Computed values

r2SCAN+rVV10 predicts that the reaction H2O(g) → O(surface) + H2(g) on initially clean GaAs(110) after adsorption of 2.2 O atoms per nm² (1.35 nm² cell) (remark: this method missed its lab check on metals; a rebuilt layer, which a real surface needn't reach) has an integral reaction energy at this coverage, averaged from zero coverage of -0.07 eV.